Crystal & Space group & Theory & Result \\
\hline
Lu3RuAl5 & P-62m & r2SCAN & density 7.26 g/cm³; cohesive energy per atom 4.71 eV/atom; density of states at the Fermi level 0.446 per eV per atom \\
Mn2GeRuO6 & R-3 & r²SCAN+U & mean atomic volume 10.7 Å³/atom \\
Cs5Ni4O9 & Imm2 & r2SCAN & mean atomic volume 22.6 Å³/atom \\
Sr2IrNbO6 & P21/c & r2SCAN & computed bandgap energy 1.63 eV \\